## bare NiSi(010), in the setting Pnma, whose b is the shortest axis, Cl atom (bonded to Al, and to Ni of the surface) of intact adsorbed AlMeCl2, coverage 0.89 per nm²
RPBE ΔSCF on r2SCAN+rVV10 geometries results
remark: not checked against measurements; the thin slab distorts; the surface is metastable, as it has a lower form; at best metastable, as a reacted form is lower
core-level Cl 2p3/2 binding-energy shift (relative to Cl bonded to Al in gaseous AlMeCl2, after adding the adsorbate-free surface's work function): -2.31 eV

## bare Ir(111) slab, Cl atom (bonded to P; one of 3 alike) of intact adsorbed PCl3, coverage 0.98 per nm²
RPBE ΔSCF on r2SCAN+rVV10 geometries results
remark: not checked against measurements; at best metastable, as a reacted form is lower
BE(Cl 2p3/2) + Φ(adsorbate-free surface) − BE(Cl 2p3/2, Cl bonded to P in PCl3 gas): -1.78 eV

## β-Si3N4(0001) (6.0 NH2/nm², 6.0 NH/nm²), Cl atom (in Cl4H5HfN3Ta; bonded to Ta; Cl-Ta 2.42 Å; one of 3 alike) of the adsorbed product of the step Hf-N-H* + TaCl5 → Hf-N-TaCl4* + HCl (earlier: HfCl4 binds at N-H and loses Cl as HCl, then NH3 replaces the grafted group's Cl with NH2, releasing HCl (three times)), coverage 0.67 per nm²
HSE06 ΔSCF on r2SCAN+rVV10 geometries results
remark: not checked against measurements; the product may have lower forms
Cl 2p3/2 chemical shift referenced to gas-phase TaCl5, mean of 5 Cl bonded to Ta: -4.04 eV

## W(110) surface with a 1/2 ML (2×1) oxygen overlayer in threefold sites, Cl atom (in Cl3Hf; bonded to Hf) of the adsorbed product of the step HfCl4 → HfCl3* + Cl*, coverage 0.88 per nm²
RPBE ΔSCF on r2SCAN+rVV10 geometries results
remark: not checked against measurements; the product may have lower forms
BE(Cl 2p3/2) + Φ(adsorbate-free surface) − BE(Cl 2p3/2, Cl bonded to Hf in HfCl4 gas): -2.04 eV

## Ru(0001) with one hcp-bound O atom per four top-layer Ru atoms (2×2 periodicity), Cl atom (bonded to Ta; one of 2 alike) of intact adsorbed TaCl5, coverage 0.99 per nm²
PBEsol ΔSCF on r2SCAN+rVV10 geometries results
remark: not checked against measurements
ΔE_B(Cl 2p3/2) + Φ(adsorbate-free surface), relative to the average over 5 Cl bonded to Ta in gaseous TaCl5: -2.69 eV

## hydroxylated m-HfO2(001) at a bridging OH coverage of 7.6 nm⁻², Cl atom (bonded to Mo, and to Hf of the surface; accepting an H bond from O) of intact adsorbed MoO2Cl2, coverage 0.95 per nm²
HSE06 ΔSCF on r2SCAN+rVV10 geometries results
remark: not checked against measurements
Cl 2p3/2 core-level shift (CLS) from the line of Cl bound to Mo in gas-phase MoO2Cl2: -3.03 eV

## clean C54-TiSi2(001) slab, Cl atom (bonded to Ti of the surface; Cl-surface Ti 2.26 Å; one of 2 alike) of reacted GeCl4 (split into Ge (on Si) and 4 × Cl (on Ti)), coverage 0.64 per nm²
PBEsol ΔSCF on r2SCAN+rVV10 geometries results
remark: not checked against measurements; the thin slab distorts; the surface is metastable, as it has a lower form; other products may be lower
BE(Cl 2p3/2) + Φ(adsorbate-free surface) − BE(Cl 2p3/2, Cl bonded to Ge in GeCl4 gas): -4.66 eV

## bare AlN(10-10), Cl atom (in Cl3Ti; bonded to Ti) of the adsorbed product of the step TiCl4 → TiCl3* + Cl*, coverage 1.08 per nm²
PBEsol ΔSCF on r2SCAN+rVV10 geometries results
remark: not checked against measurements; the product may have lower forms
Cl 2p3/2 core-level shift (CLS) from the line of Cl bound to Ti in gas-phase TiCl4: -2.98 eV

## bare Pd(111) slab, Cl atom (in Cl4Mo; bonded to Mo, and to Pd of the surface; one of 4 alike) of the adsorbed product of the step MoCl5 → MoCl4* + Cl*, coverage 0.95 per nm²
r2SCAN ΔSCF on r2SCAN+rVV10 geometries results
remark: not checked against measurements; may be in another magnetic state; the product may have lower forms; may include a change of magnetic state
BE(Cl 2p3/2) + Φ(adsorbate-free surface) − BE(Cl 2p3/2, Cl bonded to H in HCl gas): -4.41 eV
electronic relaxation part of the work-function-corrected chlorine 2p3/2 XPS shift vs. Cl attached to H in HCl vapour (Φ of the adsorbate-free surface added): -4.77 eV

## Pt(111), with a quarter layer of O in fcc hollows (2×2), Cl atom (bonded to Pt of the surface) of reacted SiMe3Cl (split into C3H9Si (on O) and Cl (on Pt)), coverage 0.94 per nm²
r2SCAN ΔSCF on r2SCAN+rVV10 geometries results
remark: not checked against measurements; other products may be lower
core-level Cl 2p3/2 binding-energy shift (relative to Cl bonded to Si in gaseous SiMe3Cl, after adding the adsorbate-free surface's work function): -2.67 eV
initial-state part of the Cl 2p3/2 shift (relative to Cl bonded to Si in gaseous SiMe3Cl, after adding the adsorbate-free surface's work function): 0.62 eV
final-state (screening) part of the Cl 2p3/2 shift (relative to Cl bonded to Si in gaseous SiMe3Cl, after adding the adsorbate-free surface's work function): -3.29 eV

## fluorinated α-Al2O3(1-102) with 8.2 terminal F and 8.2 μ-F per square nanometre, Cl atom (in Cl3Hf; bonded to Hf; one of 3 alike) of reacted HfCl4 (split into Cl3Hf (on F) and Cl (on Al)), coverage 0.82 per nm²
PBEsol ΔSCF on r2SCAN+rVV10 geometries results
remark: not checked against measurements; the surface is metastable, as it has a lower form; other products may be lower
Cl 2p3/2 core-level shift (CLS) from the line of Cl bound to Hf in gas-phase HfCl4: 1.23 eV

## unpassivated silicon (100) in the p(2×2) tilted-dimer structure, Cl atom (bonded to Si of the surface; one of 2 alike) of reacted MoCl5 (split into Cl3Mo (on Si) and 2 × Cl (on Si)), coverage 0.85 per nm²
PBEsol ΔSCF on r2SCAN+rVV10 geometries results
remark: not checked against measurements; other products may be lower
Cl 2p3/2 core-level shift (CLS) from the line of Cl bound to H in gas-phase HCl: -3.43 eV